Within r2SCAN, potassium azide (KN3) (#10) is found to have an electronic permittivity of 2.39, a lowest optical vibration at Γ of 87 cm⁻¹ and a highest vibration at Γ, with the longitudinal shift of 2233 cm⁻¹. Experiment gives KN3 (I4/mcm) an electronic permittivity of 2.3.
Within r2SCAN, cesium monoxide (Cs2O) (#164) is found to have an electronic permittivity of 4.09.
MgRa2F6 (#225) was studied in r2SCAN, where its electronic permittivity equals 2.44, its lowest optical vibration at Γ equals 56 cm⁻¹ and its highest vibration at Γ, with the longitudinal shift equals 539 cm⁻¹.
orthorhombic perovskite sodium tantalum oxide (#62) was studied in r2SCAN, where its electronic permittivity equals 4.75, its lowest optical vibration equals 56 cm⁻¹, its highest vibration at Γ, with the longitudinal shift equals 948 cm⁻¹ and its frequency of Na in step with its own copies equals 184 cm⁻¹.
molybdic oxide (MoO3) (#159) was studied in r2SCAN, where its electronic permittivity equals 4.80, its lowest optical vibration at Γ equals 59 cm⁻¹, its highest vibration at Γ, with the longitudinal shift equals 1013 cm⁻¹ and its mean frequency of the polar vibrations equals 151 cm⁻¹. As measured, MoO3 (Pnma) has an electronic permittivity of 5 (300 K, average over directions).
ordered Na0.5Li0.5I (#33) was studied in r2SCAN, where its electronic permittivity equals 2.79.
LiZn4P3 (R-3m) was studied in r2SCAN, where its electronic permittivity equals 10.89, its lowest optical vibration at Γ equals -57 cm⁻¹ and its highest vibration at Γ, with the longitudinal shift equals 376 cm⁻¹.
Within r2SCAN, Na2BaOsH6 (F-43m) is found to have an electronic permittivity of 4.21, a lowest optical vibration at Γ of 108 cm⁻¹, a highest vibration at Γ, with the longitudinal shift of 1957 cm⁻¹ and a mean frequency of the polar vibrations of 114 cm⁻¹.
Within r2SCAN, AgKTe (#129) is found to have an electronic permittivity of 5.97.
lithium tetraiodoaluminate (LiAlI4) (#31) was studied in r2SCAN, where its electronic permittivity equals 3.75.
Within r2SCAN, ordered Hf0.75Ti0.25O2 (#121) is found to have an electronic permittivity of 5.00, a lowest optical vibration at Γ of 64 cm⁻¹, a highest vibration at Γ, with the longitudinal shift of 792 cm⁻¹ and a mean frequency of the polar vibrations of 102 cm⁻¹.
Within HSE06, magnesium diselenite (MgSe2O5) (#60) is found to have an electronic permittivity of 3.25, a lowest optical vibration at Γ of 58 cm⁻¹ and a highest vibration at Γ, with the longitudinal shift of 939 cm⁻¹.